Simulation summary

Task: estimate the DFT-r2SCAN result for LiErNiSn (F-43m).
Answer: volume 16.9 Å³/atom

Task: estimate the DFT-HSE06 result for a neutral potassium self-interstitial in CoMgK$_{2}$H$_{6}$ (P$\bar{3}$) (30-atom supercell).
Answer: DOS within ~0.4 eV of E$_{F}$ 0.080 states/eV per atom, spin polarization P close to the Fermi level 100 %, total magnetization of the cell 4 Bohr magnetons and maximum atom-resolved spin moment 1.043 Bohr magnetons

Q: What does HISS give for a (11$\bar{2}$0)-oriented surface of InBaLiCl$_{6}$ (P312) (thickness t = 6.6 Å)?
A: The theoretical minimum direct band gap is 5.350 eV.

Q: What does DFT-r2SCAN give for a substitutional zinc impurity at the copper site in Cu$_{2}$Au$_{4}$Sr$_{3}$ (C2/m) (1-in-6 replacement)?
A: The a is 11.38 Å, the unit cell dimension b is 4.541 Å, the c-axis length is 8.924 Å, the average distance from the dopant site to its 3 nearest neighbors is 2.553 Å and the relative change in mean atomic volume is 0.439 %.

Task: estimate the LDA+U result for MnCaOS (Cmc2$_{1}$) (remark: not the ground state).
Answer: maximum atom-resolved spin moment 4.541 Bohr magnetons

Q: What does DFT-r2SCAN give for a (110)-oriented surface of Sn$_{3}$InSe$_{4}$ (P4/mmm) (thickness t = 8.9 Å)?
A: The average distance from each atom to its closest neighbor is 2.864 Å, the separation of the film's two opposite outermost atomic planes is 5.869 Å and the closest atom–atom distance is 2.610 Å.

Task: estimate the HSE03 result for the (100) surface of ZrIrCu (Cmcm) (6.3 Å film).
Answer: electron work function 4.35 eV

Task: estimate the PBEsol+SOC result for Mg substituting for Li in LiO (P42/mnm) (1 in 16).
Answer: total magnetization of the cell 1 Bohr magnetons, maximum atom-resolved spin moment 0.396 Bohr magnetons and magnitude of the largest atomic orbital magnetic moment 0.001 Bohr magnetons